formula & symmetry & system & method & remark & result \\
\hline
tetragonal GaIn4Sc5 & P4/mmm & (101)-oriented surface, d_slab = 9.4 Å & HSE06 & - & calculated Eg 0.00 eV \\
rhombohedral Mo2Zr2C3 & R3m & (11-20)-oriented surface, d_slab = 6.3 Å & HSE06 & doubtful: it includes the strain energy of another functional's geometry & specific surface energy 2.62 J/m2 \\
monoclinic Pt2ZrSe5Te & Cm & atomically thin sheet, 1L & r2SCAN+D3(BJ) & - & hole effective mass (harmonic mean over directions) 0.506 m_0 \\
monoclinic Al2SrBa2As4 & C2/m & (010)-oriented surface, d_slab = 8.3 Å & HSE12s & - & electron affinity (EA) 2.99 eV \\